MS1 predicts that H replacing N (HN) in WC-type TaN (with 12.5% hydrogen) has a density of states within about 0.4 eV of the Fermi level of 0.314 states/eV per atom.

EAM (force field) gives PtTi2(1 0 0) surface (I4/mmm, #139) (slab thickness = 7.8 Å) a surface energy of 1.81 J/m².